Relaxed structures from a DFT study of Al(CH3CH(CH2)CH3)3 adsorbed on Al/Ni-terminated NiAl(110) precovered with 1.2 iPr-dad per nm²

They can include metastable forms and reference structures, such as a clean host or a free molecule. Learned potentials proposed many of the starting structures, and made any amorphous part.

A slab (Al57C28H59N4Ni56), relaxed in rev-vdW-DF2 with the first 56 atoms held:
204
Lattice="14.112 0 0 -4.704 11.6418 0 0 0 27.5" pbc="T T F"
Ni 0 0 6
Ni 7.056 0 6
Al 4.704 0.832 6
Al 11.76 0.832 6
Ni 2.352 1.663 6
Ni 9.408 1.663 6
Al 0 2.495 6
Al 7.056 2.495 6
Ni 4.704 3.326 6
Ni 11.76 3.326 6
Al 2.352 4.158 6
Al 9.408 4.158 6
Ni 0 4.989 6
Ni 7.056 4.989 6
Al -2.352 5.821 6
Al 4.704 5.821 6
Ni 2.352 6.652 6
Ni 9.408 6.652 6
Al 0 7.484 6
Al 7.056 7.484 6
Ni -2.352 8.316 6
Ni 4.704 8.316 6
Al 2.352 9.147 6
Al 9.408 9.147 6
Ni 0 9.979 6
Ni 7.056 9.979 6
Al -2.352 10.81 6
Al 4.704 10.81 6
Ni 3.528 0 8.037
Ni 10.584 0 8.037
Al 1.176 0.832 8.037
Al 8.232 0.832 8.037
Ni 5.88 1.663 8.037
Ni 12.936 1.663 8.037
Al 3.528 2.495 8.037
Al 10.584 2.495 8.037
Ni 1.176 3.326 8.037
Ni 8.232 3.326 8.037
Al -1.176 4.158 8.037
Al 5.88 4.158 8.037
Ni 3.528 4.989 8.037
Ni 10.584 4.989 8.037
Al 1.176 5.821 8.037
Al 8.232 5.821 8.037
Ni -1.176 6.652 8.037
Ni 5.88 6.652 8.037
Al 3.528 7.484 8.037
Al 10.584 7.484 8.037
Ni 1.176 8.316 8.037
Ni 8.232 8.316 8.037
Al -1.176 9.147 8.037
Al 5.88 9.147 8.037
Ni -3.528 9.979 8.037
Ni 3.528 9.979 8.037
Al 1.176 10.81 8.037
Al 8.232 10.81 8.037
Ni 7.076 0.029 10.026
Al 11.739 0.819 10.046
Ni 2.341 1.656 10.048
Ni 9.384 1.651 10.047
Al -0.023 2.498 10.014
Ni 11.718 3.301 10.003
Ni 4.753 3.371 10.014
Al 2.38 4.192 10.034
Ni 7.065 4.99 10.049
Al 11.746 5.791 10.04
Al 4.722 5.858 10.027
Ni 9.379 6.605 10.006
Al 7.039 7.478 10.028
Ni 4.701 8.337 10.02
Al 4.702 10.807 10.041
Al 4.719 0.867 10.066
Al 7.068 2.507 10.069
Al 9.379 4.126 10.061
Ni 0.021 5.038 10.136
Ni 2.335 6.694 10.105
Al -0.003 7.501 10.125
Ni -2.332 8.304 10.129
Al 9.409 9.123 10.079
Al 2.337 9.173 10.087
Ni -0.027 10.021 10.123
Ni 7.075 9.981 10.093
Al -2.379 10.817 10.127
Ni 9.393 11.592 10.198
Ni 12.886 1.673 11.935
Ni 1.181 3.349 11.87
Ni 3.634 5.055 11.942
Ni 8.146 8.229 11.945
Ni 3.593 0.116 12.046
Ni 5.925 1.754 12.018
Al 3.571 2.598 12.049
Ni 10.527 4.896 11.965
Ni -1.251 6.498 12.043
Ni 5.893 6.661 11.982
Ni 3.552 10.044 11.988
Ni 5.836 11.634 11.97
Ni 8.212 3.307 12.081
Al -1.208 4.066 12.092
Al 10.519 7.331 12.094
Ni 1.22 8.335 12.075
Ni -3.522 9.689 12.132
Al 1.227 10.922 12.119
Al 1.114 0.962 12.152
Al 10.565 2.452 12.198
Al 5.918 4.196 12.245
Al 8.216 5.783 12.218
Al 3.582 7.542 12.163
Al 5.844 9.148 12.173
Al -1.143 9.224 12.183
Al 8.236 0.855 12.252
Al 1.319 5.803 12.313
Al 8.154 10.87 12.32
N 2.115 0.249 13.592
N -0.166 8.495 13.676
C -1 7.331 13.876
C -2.894 10.522 13.909
N 8.699 10.531 14.112
H 3.219 4.55 14.187
N 0.837 5.721 14.161
C -0.486 6.05 14.188
C 9.945 9.977 14.242
H 2.59 2.117 14.337
H 10.811 5.107 14.44
H -1.974 7.528 14.351
H -2.081 9.991 14.414
H 2.509 9.028 14.563
H -1.189 5.362 14.678
H 7.627 8.066 14.686
H 0.394 10.202 14.742
H 6.714 10.453 14.659
C 2.417 1.113 14.777
H 10.017 9.043 14.825
H 4.543 0.672 14.862
H 9.489 1.154 14.919
Al 7.839 3.176 14.852
H 0.885 3.73 14.87
C 0.36 9.114 14.944
H 5.547 4.505 14.995
H 8.523 5.66 15.057
C 7.679 10.205 15.143
H 2.646 11.402 15.136
H 0.308 1.488 15.198
C 1.275 4.727 15.163
C 2.79 4.698 15.194
H 11.018 2.778 15.264
H 1.822 7.553 15.286
C 1.773 8.648 15.287
C 3.668 0.7 15.529
H 5.319 2.829 15.451
C 8.97 4.729 15.467
C 10.486 4.888 15.485
C 8.639 1.453 15.565
C 6.007 3.68 15.572
H 3.192 5.647 15.584
C 7.632 8.736 15.561
C 1.231 1.207 15.727
H 4.836 10.434 15.677
H 3.153 3.883 15.831
C 11.215 3.623 15.941
C 7.893 0.186 16.005
H 12.308 3.761 15.98
H 10.402 7.011 16.003
H -1.595 9.089 16.017
H -1.165 11.361 16.007
H 12.476 0.528 16.098
H 6.709 8.555 16.132
H 1.065 0.241 16.222
H 8.475 8.46 16.215
C -0.531 8.857 16.168
H 3.864 1.424 16.331
H 2.048 9.016 16.284
C 10.865 6.081 16.376
H -2.162 6.246 16.448
C 7.815 11.107 16.372
H 1.435 1.949 16.514
H 9.131 1.859 16.476
H 8.645 4.715 16.53
H 6.899 6.097 16.544
H -0.461 7.807 16.485
C 4.196 10.783 16.501
C 0.771 5.053 16.576
H -0.323 5.085 16.653
H 6.137 1.223 16.768
H 1.174 6.02 16.914
H 5.153 6.07 16.854
H 8.763 10.91 16.895
H 10.887 3.325 16.952
H -0.17 9.477 17.002
H 3.714 9.902 16.953
C 6.876 0.488 17.104
C 6.099 4.125 17.067
H 6.997 10.896 17.074
C 6.122 5.654 17.178
H 1.125 4.28 17.276
H 4.84 11.238 17.271
H 10.486 5.918 17.399
H 1.635 11.222 17.425
H 7.046 3.748 17.504
H 4.003 3.98 17.689
H 7.385 0.904 17.991
H 4.932 2.481 17.953
C 4.987 3.579 17.975
H 6.299 5.98 18.216
H 5.169 3.876 19.021

A slab (Al57C28H59N4Ni56), relaxed in rev-vdW-DF2 with the first 56 atoms held:
204
Lattice="14.112 0 0 -4.704 11.6418 0 0 0 27.5" pbc="T T F"
Ni 0 0 6
Ni 7.056 0 6
Al 4.704 0.832 6
Al 11.76 0.832 6
Ni 2.352 1.663 6
Ni 9.408 1.663 6
Al 0 2.495 6
Al 7.056 2.495 6
Ni 4.704 3.326 6
Ni 11.76 3.326 6
Al 2.352 4.158 6
Al 9.408 4.158 6
Ni 0 4.989 6
Ni 7.056 4.989 6
Al -2.352 5.821 6
Al 4.704 5.821 6
Ni 2.352 6.652 6
Ni 9.408 6.652 6
Al 0 7.484 6
Al 7.056 7.484 6
Ni -2.352 8.316 6
Ni 4.704 8.316 6
Al 2.352 9.147 6
Al 9.408 9.147 6
Ni 0 9.979 6
Ni 7.056 9.979 6
Al -2.352 10.81 6
Al 4.704 10.81 6
Ni 3.528 0 8.037
Ni 10.584 0 8.037
Al 1.176 0.832 8.037
Al 8.232 0.832 8.037
Ni 5.88 1.663 8.037
Ni 12.936 1.663 8.037
Al 3.528 2.495 8.037
Al 10.584 2.495 8.037
Ni 1.176 3.326 8.037
Ni 8.232 3.326 8.037
Al -1.176 4.158 8.037
Al 5.88 4.158 8.037
Ni 3.528 4.989 8.037
Ni 10.584 4.989 8.037
Al 1.176 5.821 8.037
Al 8.232 5.821 8.037
Ni -1.176 6.652 8.037
Ni 5.88 6.652 8.037
Al 3.528 7.484 8.037
Al 10.584 7.484 8.037
Ni 1.176 8.316 8.037
Ni 8.232 8.316 8.037
Al -1.176 9.147 8.037
Al 5.88 9.147 8.037
Ni -3.528 9.979 8.037
Ni 3.528 9.979 8.037
Al 1.176 10.81 8.037
Al 8.232 10.81 8.037
Al 11.745 0.855 10.048
Ni 9.397 1.669 10.036
Al 0.01 2.496 10.028
Ni 11.772 3.332 10.043
Al 9.416 4.136 10.049
Ni 0.01 4.987 10.043
Ni 7.063 5.01 10.021
Al -2.33 5.814 10.049
Ni 2.346 6.65 10.003
Al -0.014 7.487 10.031
Ni -2.375 8.335 10.037
Al 2.329 9.146 10.041
Al 4.686 10.842 10.027
Ni 7.003 0.004 10.115
Al 4.693 0.838 10.133
Ni 2.394 1.663 10.078
Al 7.038 2.49 10.081
Ni 4.694 3.34 10.077
Al 2.351 4.173 10.051
Al 4.729 5.863 10.068
Ni 9.417 6.64 10.051
Al 7.067 7.499 10.084
Ni 4.738 8.357 10.071
Al 9.384 9.139 10.073
Ni -0.024 10.011 10.129
Al -2.394 10.8 10.086
Ni 9.358 11.618 10.081
Ni 7.059 9.975 10.171
Ni 3.541 5.039 11.948
Ni 3.509 9.985 11.917
Ni 10.54 0.051 11.962
Ni 12.949 1.726 11.961
Ni 1.153 3.341 11.972
Ni 8.25 3.284 11.992
Ni 10.634 4.927 11.976
Ni -1.093 6.622 11.988
Ni 1.128 8.287 11.95
Al 1.165 0.874 12.068
Ni 5.896 1.688 12.1
Al 5.923 4.232 12.081
Al 8.302 5.648 12.134
Ni 5.909 6.72 12.076
Al 10.743 7.355 12.126
Al 3.465 7.502 12.086
Ni 8.471 7.987 12.078
Ni -3.621 9.919 12.07
Ni -1.232 11.534 12.08
Al 8.234 0.829 12.193
Al 10.592 2.484 12.201
Al 3.476 2.603 12.179
Al -1.155 4.164 12.193
Al 1.217 5.81 12.198
Al -1.219 9.091 12.159
Al 5.781 9.279 12.232
Al 8.131 10.957 12.222
Al 1.222 10.775 12.33
N 4.505 1.883 13.632
N 6.26 8.146 13.699
N 9.03 10.125 13.696
C 7.641 7.906 13.946
C 3.849 0.606 13.992
C 8.8 8.745 13.958
H 5.087 3.743 14.309
N 1.071 10.79 14.29
H 0.476 0.23 14.415
H 2.908 0.79 14.533
H 7.835 6.976 14.502
H 4.36 8.167 14.516
H 9.62 8.259 14.507
H 2.796 9.706 14.518
H 5.108 5.821 14.655
H 0.893 8.119 14.73
C -0.066 11.268 14.723
C 4.797 2.783 14.79
H -1.468 5.195 14.902
C 5.379 7.957 14.897
H -2.652 9.942 14.892
C 9.519 10.927 14.865
H 6.846 2.108 15.024
H 2.712 3.386 15.016
H 10.014 5.824 15.033
H 10.328 3.23 15.22
C 1.94 9.973 15.167
H 12.256 0.121 15.286
H 0.924 4.794 15.345
H -0.647 2.864 15.376
C 5.382 6.534 15.447
C 5.965 2.333 15.646
C 3.564 3.078 15.642
H 8.147 4.419 15.617
H -0.704 6.592 15.612
C 1.257 8.681 15.605
H 5.664 9.999 15.604
C -3.43 10.271 15.601
H -0.467 10.897 15.682
C 8.388 11.289 15.824
C -1.027 5.556 15.853
H 6.361 6.248 15.864
H 7.727 0.02 16.025
C 5.709 8.969 15.987
C 9.78 5.765 16.116
H 1.975 8.045 16.147
H 5.704 1.441 16.234
H 3.265 2.204 16.243
C 9.828 3.237 16.202
C 0.207 4.705 16.188
H -3.761 9.405 16.194
H 9.241 2.308 16.291
C -0.172 3.228 16.302
H 3.79 3.898 16.341
H 4.641 6.453 16.259
H 0.407 8.876 16.28
H 8.016 10.396 16.345
H -2.988 10.993 16.306
H 6.227 3.13 16.357
C 8.957 4.484 16.373
H 9.164 6.651 16.363
H 6.717 8.783 16.388
C 2.471 10.771 16.356
H 0.712 2.598 16.499
H 13.459 0.355 16.583
H 5 8.87 16.823
H 3.152 10.142 16.946
H 10.616 3.195 16.982
H 1.654 11.091 17.022
H -0.884 3.072 17.134
Al 11.534 5.79 17.056
H 1.164 6.253 17.405
C 0.927 5.178 17.453
H -1.82 8.497 17.477
H 1.87 4.629 17.603
C 8.309 4.507 17.759
H 7.723 3.594 17.948
H 7.638 5.374 17.876
H 9.775 8.097 18.07
H 0.303 5.014 18.346
H 9.074 4.575 18.55
C -1.62 8.562 18.564
H -0.582 8.231 18.726
H -1.69 9.626 18.842
C -2.441 6.206 19.004
C 10.065 8.182 19.13
H -1.456 5.867 19.369
C -2.611 7.701 19.354
H 9.946 9.237 19.424
H 10.922 5.618 19.567
H 9.349 7.582 19.713
H -2.384 7.843 20.428

A slab (Al57C28H59N4Ni56), relaxed in rev-vdW-DF2 with the first 56 atoms held:
204
Lattice="14.112 0 0 -4.704 11.6418 0 0 0 27.5" pbc="T T F"
Ni 0 0 6
Ni 7.056 0 6
Al 4.704 0.832 6
Al 11.76 0.832 6
Ni 2.352 1.663 6
Ni 9.408 1.663 6
Al 0 2.495 6
Al 7.056 2.495 6
Ni 4.704 3.326 6
Ni 11.76 3.326 6
Al 2.352 4.158 6
Al 9.408 4.158 6
Ni 0 4.989 6
Ni 7.056 4.989 6
Al -2.352 5.821 6
Al 4.704 5.821 6
Ni 2.352 6.652 6
Ni 9.408 6.652 6
Al 0 7.484 6
Al 7.056 7.484 6
Ni -2.352 8.316 6
Ni 4.704 8.316 6
Al 2.352 9.147 6
Al 9.408 9.147 6
Ni 0 9.979 6
Ni 7.056 9.979 6
Al -2.352 10.81 6
Al 4.704 10.81 6
Ni 3.528 0 8.037
Ni 10.584 0 8.037
Al 1.176 0.832 8.037
Al 8.232 0.832 8.037
Ni 5.88 1.663 8.037
Ni 12.936 1.663 8.037
Al 3.528 2.495 8.037
Al 10.584 2.495 8.037
Ni 1.176 3.326 8.037
Ni 8.232 3.326 8.037
Al -1.176 4.158 8.037
Al 5.88 4.158 8.037
Ni 3.528 4.989 8.037
Ni 10.584 4.989 8.037
Al 1.176 5.821 8.037
Al 8.232 5.821 8.037
Ni -1.176 6.652 8.037
Ni 5.88 6.652 8.037
Al 3.528 7.484 8.037
Al 10.584 7.484 8.037
Ni 1.176 8.316 8.037
Ni 8.232 8.316 8.037
Al -1.176 9.147 8.037
Al 5.88 9.147 8.037
Ni -3.528 9.979 8.037
Ni 3.528 9.979 8.037
Al 1.176 10.81 8.037
Al 8.232 10.81 8.037
Al 4.733 0.842 10.035
Ni 2.361 1.663 10.003
Al 0.001 2.493 10.018
Ni 4.724 3.323 10.035
Ni 11.745 3.311 10.025
Ni 7.073 4.974 10.043
Al 4.699 5.818 10.013
Ni 9.403 6.63 10.028
Al 7.065 7.468 10.05
Al 9.406 9.13 10.027
Al -2.357 10.82 10.046
Ni 2.393 11.622 10.042
Al 11.76 0.822 10.067
Ni 9.43 1.647 10.063
Al 7.076 2.497 10.082
Al 9.4 4.138 10.059
Al 2.354 4.156 10.055
Ni 0.002 5.017 10.136
Al 11.745 5.8 10.056
Ni 2.303 6.655 10.082
Al -0.007 7.489 10.141
Ni -2.323 8.303 10.086
Ni 4.727 8.323 10.077
Al 2.358 9.145 10.131
Ni 0 9.978 10.083
Al 4.718 10.795 10.084
Ni 9.374 11.611 10.071
Ni 7.057 9.984 10.158
Ni 3.569 0.051 11.933
Ni 12.986 1.67 11.939
Ni 1.156 3.289 11.94
Ni 3.588 4.957 11.941
Ni 5.858 6.589 11.94
Ni -3.571 9.955 11.941
Ni 10.536 0.096 12.04
Ni 5.849 1.696 12
Ni 10.525 4.956 11.992
Ni 8.263 8.317 11.959
Al 1.209 0.812 12.1
Al 8.195 0.921 12.137
Ni 8.29 3.364 12.088
Al -1.209 4.084 12.144
Ni -1.251 6.506 12.061
Al 3.518 7.438 12.082
Al 10.551 7.472 12.128
Ni 1.172 8.329 12.134
Ni 3.57 10.048 12.115
Al 1.228 10.873 12.121
Al 3.499 2.503 12.162
Al 10.601 2.503 12.22
Al 5.911 4.153 12.165
Al 8.21 5.84 12.189
Al 5.937 9.012 12.209
Al -1.242 9.246 12.159
Al 1.268 5.774 12.313
Al 8.239 10.822 12.4
N -0.279 8.528 13.653
N 4.939 9.741 13.668
C 5.54 11.086 13.915
C -0.927 7.249 13.963
H 5.788 2.169 14.238
N 1.05 5.837 14.248
H 9.505 0.074 14.443
N 7.953 10.941 14.404
H 0.897 0.834 14.516
H 2.743 4.712 14.527
H -1.885 7.383 14.487
H 3.696 8.279 14.473
H 0.478 10.271 14.496
C -0.172 6.196 14.592
H 10.343 6.241 14.601
H -1.974 10.516 14.638
H 0.778 3.19 14.655
H 6.005 7.421 14.722
Al 8.952 3.313 14.849
C 6.734 11.041 14.806
H 7.856 5.652 14.943
C 4.474 8.967 14.867
C -0.108 9.404 14.863
H 6 4.521 15.023
H 8.606 7.942 15.033
H 9.757 10.144 15.002
C 1.868 4.989 15.146
H 11.037 1.612 15.23
C 5.979 2.346 15.327
H 11.525 3.285 15.287
C 0.353 0.61 15.444
H 7.719 1.082 15.373
H -0.676 5.66 15.414
C -1.437 9.934 15.404
C 9.059 10.899 15.399
H 4.427 3.859 15.513
C 8.692 5.195 15.511
C 5.577 8.103 15.476
H 3 10.453 15.475
H -0.38 1.414 15.606
C 7.469 2.143 15.569
C 10.718 2.598 15.608
C 1.157 3.708 15.551
C 9.825 6.222 15.587
H 1.602 8.288 15.579
C 5.513 3.761 15.655
H -2.084 9.108 15.739
H 4.06 1.392 15.786
H 5.469 0.302 15.88
C 9.26 7.606 15.856
H 6.394 8.714 15.883
C 3.811 9.851 15.914
H 6.549 11.093 15.887
H 10.061 8.349 15.988
C 0.679 8.729 15.971
C 5.123 1.327 16.082
H 1.863 3.04 16.068
H 2.954 6.643 16.066
H 0.314 3.894 16.235
H 1.084 0.62 16.267
H 5.175 7.491 16.3
H -1.255 10.587 16.271
H 11.429 4.992 16.415
C 2.372 5.76 16.364
H 0.085 7.932 16.448
H 4.531 10.533 16.388
H 8.273 5.07 16.535
C 10.878 5.907 16.649
H 7.647 2.291 16.658
H 5.746 4.011 16.706
H -2.507 6.732 16.739
H 3.388 9.226 16.712
H 8.665 7.58 16.785
H 0.933 9.461 16.752
C 8.637 10.53 16.822
H 7.983 9.653 16.866
H 3.027 5.11 16.964
H 1.538 6.088 17.004
H 9.105 0.995 17.224
H 5.188 1.493 17.172
C 10.653 2.561 17.164
H 8.137 11.372 17.322
H 9.543 10.299 17.402
H 12.716 1.953 17.541
H 10.007 3.391 17.51
H 12.492 3.713 17.544
H 10.747 0.426 17.604
H 10.408 5.776 17.639
C 10.044 1.267 17.719
C 12.024 2.76 17.829
H 9.842 1.363 18.798
H 11.937 2.748 18.929

A slab (Al57C28H59N4Ni56), relaxed in rev-vdW-DF2 with the first 56 atoms held:
204
Lattice="14.112 0 0 -4.704 11.6418 0 0 0 27.5" pbc="T T F"
Ni 0 0 6
Ni 7.056 0 6
Al 4.704 0.832 6
Al 11.76 0.832 6
Ni 2.352 1.663 6
Ni 9.408 1.663 6
Al 0 2.495 6
Al 7.056 2.495 6
Ni 4.704 3.326 6
Ni 11.76 3.326 6
Al 2.352 4.158 6
Al 9.408 4.158 6
Ni 0 4.989 6
Ni 7.056 4.989 6
Al -2.352 5.821 6
Al 4.704 5.821 6
Ni 2.352 6.652 6
Ni 9.408 6.652 6
Al 0 7.484 6
Al 7.056 7.484 6
Ni -2.352 8.316 6
Ni 4.704 8.316 6
Al 2.352 9.147 6
Al 9.408 9.147 6
Ni 0 9.979 6
Ni 7.056 9.979 6
Al -2.352 10.81 6
Al 4.704 10.81 6
Ni 3.528 0 8.037
Ni 10.584 0 8.037
Al 1.176 0.832 8.037
Al 8.232 0.832 8.037
Ni 5.88 1.663 8.037
Ni 12.936 1.663 8.037
Al 3.528 2.495 8.037
Al 10.584 2.495 8.037
Ni 1.176 3.326 8.037
Ni 8.232 3.326 8.037
Al -1.176 4.158 8.037
Al 5.88 4.158 8.037
Ni 3.528 4.989 8.037
Ni 10.584 4.989 8.037
Al 1.176 5.821 8.037
Al 8.232 5.821 8.037
Ni -1.176 6.652 8.037
Ni 5.88 6.652 8.037
Al 3.528 7.484 8.037
Al 10.584 7.484 8.037
Ni 1.176 8.316 8.037
Ni 8.232 8.316 8.037
Al -1.176 9.147 8.037
Al 5.88 9.147 8.037
Ni -3.528 9.979 8.037
Ni 3.528 9.979 8.037
Al 1.176 10.81 8.037
Al 8.232 10.81 8.037
Al 11.745 0.855 10.048
Ni 9.396 1.669 10.036
Al 0.01 2.496 10.028
Ni 11.772 3.333 10.043
Al 9.417 4.137 10.049
Ni 0.01 4.987 10.043
Ni 7.064 5.01 10.021
Al -2.33 5.814 10.049
Ni 2.346 6.651 10.004
Al -0.014 7.487 10.032
Ni -2.374 8.335 10.037
Al 2.33 9.146 10.041
Al 4.686 10.841 10.027
Ni 7.004 0.004 10.115
Al 4.693 0.838 10.134
Ni 2.394 1.663 10.078
Al 7.037 2.49 10.081
Ni 4.694 3.34 10.077
Al 2.351 4.173 10.051
Al 4.729 5.863 10.068
Ni 9.417 6.64 10.051
Al 7.067 7.498 10.085
Ni 4.738 8.357 10.072
Al 9.385 9.139 10.073
Ni -0.024 10.011 10.129
Al -2.393 10.8 10.086
Ni 9.358 11.618 10.081
Ni 7.059 9.974 10.171
Ni 3.542 5.04 11.948
Ni 3.51 9.985 11.918
Ni 10.539 0.05 11.962
Ni 12.949 1.725 11.96
Ni 1.153 3.34 11.972
Ni 8.25 3.284 11.991
Ni 10.634 4.927 11.976
Ni -1.093 6.621 11.989
Ni 1.129 8.288 11.951
Al 1.165 0.874 12.067
Ni 5.896 1.691 12.1
Al 5.924 4.233 12.081
Al 8.302 5.648 12.134
Ni 5.91 6.72 12.077
Al 10.745 7.355 12.127
Al 3.466 7.502 12.087
Ni 8.474 7.988 12.079
Ni -3.62 9.919 12.069
Ni -1.231 11.533 12.08
Al 8.234 0.83 12.193
Al 10.592 2.484 12.199
Al 3.475 2.603 12.178
Al -1.155 4.163 12.194
Al 1.218 5.81 12.199
Al -1.217 9.091 12.16
Al 5.782 9.278 12.234
Al 8.132 10.957 12.221
Al 1.223 10.776 12.33
N 4.503 1.885 13.631
N 6.264 8.146 13.701
N 9.031 10.127 13.696
C 7.646 7.907 13.947
C 3.85 0.606 13.991
C 8.804 8.747 13.959
H 5.074 3.748 14.308
N 1.077 10.797 14.29
H 0.482 0.233 14.408
H 2.909 0.788 14.533
H 7.841 6.977 14.503
H 4.365 8.162 14.521
H 9.624 8.262 14.508
H 2.807 9.721 14.516
H 5.13 5.819 14.664
H 0.91 8.127 14.735
C -0.061 11.273 14.724
C 4.788 2.787 14.789
H -1.431 5.227 14.922
C 5.386 7.957 14.901
H -2.65 9.948 14.896
C 9.521 10.933 14.862
H 6.839 2.121 15.029
H 2.698 3.374 15.01
H 10.03 5.824 15.039
H 10.441 3.245 15.168
C 1.952 9.985 15.167
H 12.26 0.136 15.274
H -0.592 2.9 15.409
H 0.959 4.848 15.389
C 5.395 6.535 15.455
C 5.957 2.343 15.649
C 3.552 3.075 15.639
H 8.211 4.344 15.587
H -0.69 6.629 15.645
C 1.275 8.692 15.609
H 5.665 10.002 15.601
C -3.43 10.278 15.602
H -0.459 10.902 15.685
C 8.39 11.306 15.817
C -1.004 5.589 15.879
H 6.375 6.257 15.876
H 7.733 0.039 16.019
C 5.714 8.973 15.988
C 9.931 3.207 16.145
C 9.795 5.735 16.12
H 1.997 8.059 16.15
H 5.698 1.452 16.238
H 3.259 2.201 16.242
H 9.374 2.257 16.2
C 0.236 4.752 16.227
H -3.764 9.412 16.195
C -0.129 3.27 16.339
H 3.769 3.899 16.337
C 9.018 4.419 16.345
H 4.652 6.452 16.264
H 0.426 8.885 16.285
H 8.015 10.419 16.345
H -2.99 11 16.308
H 6.214 3.144 16.359
H 9.145 6.592 16.382
H 6.725 8.792 16.386
C 2.482 10.788 16.353
H 0.757 2.649 16.547
H 13.463 0.378 16.57
H 5.009 8.874 16.826
H 10.713 3.166 16.931
H 3.168 10.164 16.942
H 1.665 11.105 17.021
Al 11.543 5.803 17.069
H -0.848 3.109 17.163
C 0.94 5.232 17.497
H 1.163 6.31 17.453
H -1.798 8.528 17.501
C 8.372 4.383 17.732
H 1.889 4.695 17.653
H 7.825 3.442 17.898
H 7.666 5.218 17.869
H 9.784 8.119 18.039
H 0.312 5.059 18.386
H 9.135 4.464 18.524
C -1.62 8.59 18.592
H -0.587 8.257 18.775
H -1.695 9.653 18.872
C -2.453 6.233 19.015
C 10.053 8.21 19.105
H -1.472 5.897 19.393
C -2.628 7.729 19.36
H 9.928 9.267 19.39
H 10.904 5.647 19.571
H 9.324 7.614 19.676
H -2.424 7.871 20.439
